Computed values

Crystal  Space group  Method  Density of states within about 0.4 eV of the Fermi energy [states/eV per atom]
Mo1 Ni1 Pd1 Pt1  P4mm, No. 99  optPBE-vdW  0.896